formula	symmetry	case	functional	remark	result	observed
GdLuFe15Si15O48	P1, No. 1	-	r2SCAN+U	-	V/N 11.3 Å³/atom	-
chalcopyrite ZnSiP2	I-42d	-	r2SCAN+rVV10	-	formation enthalpy -0.40 eV atom⁻¹	formation enthalpy -123.9 kJ/mol
Hf2Zr4SiBr12	P-1	(100) surface	r2SCAN+rVV10	-	E_surf 0.22 J m-2	-
GaAlS3(010)	Cmc21, No. 36	-	r2SCAN+rVV10	-	E_surf 0.15 J m-2	-
pyrochlore Ho2Hf2O7	-	-	r2SCAN	4f moments left out	total magnetic moment per atom 0.00 μB per atom	-
Sr23O22(O2)2	P4/mmm, No. 123	-	r2SCAN	-	K0 88 GPa	-
orthorhombic MgSiN2	Pna21	-	HSE06	-	computed VBM–CBM gap 5.56 eV	band gap 5.6 eV (X-ray emission and absorption)
CdInAsTe	Pmn21, No. 31	-	r2SCAN+rVV10	-	computed VBM–CBM gap 0.48 eV	-
TaNb2O6	P42/mnm, No. 136	-	r2SCAN	-	shear modulus G 106 GPa; Young's modulus (Y) 277 GPa	-
HfB12	Fm-3m, No. 225	-	r2SCAN	-	density ρ 5.11 g/cm3; E_hull (compound itself excluded from the hull) 52 meV atom⁻¹; E_coh 6.40 eV atom⁻¹; density of states at the Fermi energy 0.10 per eV per atom	-
Al3BN4	Cm, No. 8	-	HSE06	-	computed minimum vertical gap between the valence and conduction bands 5.31 eV	-
Ca5MgMn11BeP12(100)	P1, No. 1	-	r2SCAN	-	E_surf 1.02 J m-2	-